PBE run on Cu in Fm-3m, neutral C interstitial, 27-atom cell, from the pure elements (remark: doubtful: it includes the strain energy of another functional's geometry) finished: E_f = 3.29 eV
PBEsol run on cinnabar-type HgTe, Hg_i⁰ center, under +2.25% of biaxial strain in the (0001) plane, 24-atom cell, Te-rich (remark: doubtful) finished: E_f = 1.22 eV
BLYP run on monoclinic SnSi4Ge5 in No. 8, Sn_Si⁰ center (site 4 of 4), 30-atom cell, from the pure elements (remark: doubtful: it includes the strain energy of another functional's geometry) finished: E_f = 0.80 eV
PET-OMat-S+D3(BJ) (machine-learned potential) run on orthorhombic ZrO2 in No. 60, Zr_i⁰ center, 24-atom cell, Zr-rich finished: E_f = 3.36 eV
PBE run on wurtzite BP in P63mc, neutral B vacancy, 36-atom cell, P-rich finished: E_f = 2.87 eV
SCAN run on trigonal W3MoS7Se in No. 156, V_Se⁰ center, 48-atom cell, from the pure elements (remark: doubtful: it includes the strain energy of another functional's geometry) finished: E_f = 2.38 eV
PBE run on rhombohedral Cs4HfZrI12 in No. 166, V_Cs⁰ center (site 1 of 2), 36-atom cell, from the pure elements (remark: doubtful: it includes the strain energy of another functional's geometry) finished: E_f = 3.92 eV
MACE-MPA-0 (machine-learned potential) run on tetragonal ScGaAl2P4 in No. 123, V_Ga⁰ center, under +3% of biaxial strain in the (001) plane, 32-atom cell, from the pure elements finished: E_f = 2.00 eV